DFT results

* gaseous Mo(acac), name: (acetylacetonato)molybdenum: ωB97M-V//ωB97X-D3(BJ) (remark: a ground state's spin is unsure; spin-contaminated) Mo 5s component of the MO hosting the attached electron after geometry relaxation of the anion 53 %, Mo 4d component of the MO hosting the attached electron after geometry relaxation of the anion 16 %, O 2s component of the MO hosting the attached electron after geometry relaxation of the anion 4 %, residual weight of the relaxed anion's extra-electron orbital after projecting out the occupied free-atom shells 23 %, RMS radius of the excess-electron orbital in the relaxed anion 2.3 Å
* gaseous Mo(C6H6), name: (benzene)molybdenum: ωB97M-V//ωB97X-D3(BJ) Mo 5s component of the MO hosting the attached electron after geometry relaxation of the anion 74 %, residual weight of the relaxed anion's extra-electron orbital after projecting out the occupied free-atom shells 23 %, RMS radius of the excess-electron orbital in the relaxed anion 3.1 Å
* gaseous Mo(O)Me, name: methyloxomolybdenum: ωB97M-V//ωB97X-D3(BJ) (remark: a ground state's spin is unsure) Mo 5s component of the MO hosting the attached electron after geometry relaxation of the anion 55 %, Mo 4d component of the MO hosting the attached electron after geometry relaxation of the anion 35 %, residual weight of the relaxed anion's extra-electron orbital after projecting out the occupied free-atom shells 5 %, RMS radius of the excess-electron orbital in the relaxed anion 2.1 Å
* gaseous Mo(C4H6)(CO), name: (butadiene)(carbonyl)molybdenum: ωB97M-V//ωB97X-D3(BJ) (remark: a ground state's spin is unsure) Mo 5s component of the MO hosting the attached electron after geometry relaxation of the anion 51 %, Mo 4d component of the MO hosting the attached electron after geometry relaxation of the anion 22 %, C 2p component of the MO hosting the attached electron after geometry relaxation of the anion 11 %, residual weight of the relaxed anion's extra-electron orbital after projecting out the occupied free-atom shells 13 %, RMS radius of the excess-electron orbital in the relaxed anion 2.4 Å